DFT results

With PBEsol, we obtain for a RhIrBaSi2(100) slab (I-4m2, No. 119) (4.1 Å film) a work function φ of 4.44 eV. Calculations on silicon at the rhodium position (Si_Rh) in Rh3W (P6_3/mmc, No. 194) (1 in 18) with r2SCAN+rVV10 (remark: doubtful: it includes the strain energy of another functional's geometry) yield a substitutional energy of 0.02 eV. Calculations on a sheet of Al2Si2P3Br3 (P31m) (4 layers) with r²SCAN (remark: doubtful) yield a valence band maximum below the vacuum level of 6.37 eV. With r²SCAN, we obtain for a ZnBeTe2(010) slab (Cm, No. 8) (6.2 Å film) a valence band maximum below the vacuum level of 5.58 eV. With r²SCAN, we obtain for Al2CuAg2 (Imm2, No. 44) a V/N of 15.3 A^3/atom. Calculations on a neutral oxygen self-interstitial (O_i) in Zr4CO (Pnc2, No. 30) (24-atom cell) with r2SCAN+D3(BJ) yield a N(E) within ~0.4 eV of EF of 0.595 states/eV per atom. Calculations on a neutral vacancy on the platinum sublattice (V_Pt) (next to 8 Ni and 4 Pt) in Ni5Pt5Fe2 (C2/m, No. 12) (36-atom cell) with r²SCAN yield a N(E) within ~0.4 eV of EF of 0.799 states/eV per atom, a degree of spin polarisation around EF of -56.70 %, a cell spin magnetic moment of 36.6 μB and a maximum local spin moment of 3.355 μB. With LDA, we obtain for copper at the nickel position (Cu_Ni) (next to 3 Ga, 1 La, 3 Ni and 3 Y) in Ga2Ni4YLa (P-6m2, No. 187) (1 in 16) a N(E) within ~0.4 eV of EF of 0.656 states/eV per atom. With r2SCAN+D3(BJ), we obtain for Zr4TaS10 (C2/m) a N(E) within ~0.4 eV of EF of 0.270 states/eV per atom. With r²SCAN, we obtain for aluminum at the copper position (Al_Cu) in cubic CuKF3 (1 in 7) a unit-cell parameter a of 4.013 Å, an average distance from the dopant site to its 6 nearest neighbors of 1.809 Å and a volumetric strain based on volume per atom of 1.035 %. With r²SCAN, we obtain for the (101) surface of Y2ScCu3 (P4/mmm) (15.9 Å film) a work function φ of 3.39 eV. Calculations on a (001)-cut slab of AlCu2 (about 8 Å thick ({0001} on the underlying hexagonal axes), with In for the outermost Al) with PBEsol yield a work function φ of 4.40 eV. With r²SCAN, we obtain for the (010) surface of ScAlGe (Cmcm) (4.9 Å film) a mean NN distance of 2.758 Å, an extent of the slab's atomic coordinates along the surface normal of 3.023 Å and a shortest interatomic distance of 2.757 Å. Calculations on Ca substituting for Ba in BaAg2Sb2 (Cmme) (1 in 6) with rMS-RPBEl yield a N(E) within ~0.4 eV of EF of 0.289 states/eV per atom. With r2SCAN+rVV10, we obtain for a neutral O vacancy (next to 2 Fe) in Sr3Fe2GaO9 (P-3m1) (45-atom cell, from the pure elements) a defect formation enthalpy ΔHf of 1.02 eV. Calculations on an ordered Cd0.5Zn0.5S(010) slab (Pmc2_1, No. 26) (6.9 Å film) with BEEF-vdW yield a calculated minimum direct energy gap of 2.043 eV.